Simulation summary

PET-OMat-S (machine-learned potential) run on InGa3Al2N6 in P3m1 finished: Hill shear modulus = 99.54 GPa, Young's modulus (Voigt–Reuss–Hill average) = 248.5 GPa, elastic stiffness constant C11 = 306.1 GPa, elastic stiffness constant C12 = 102.3 GPa, elastic stiffness constant C13 = 79.74 GPa, elastic stiffness constant C33 = 345.0 GPa